* rhombohedral In2PAs (R-3m, rhombohedral): DFT-PBEsol average volume per atom 27.1 Å^3/atom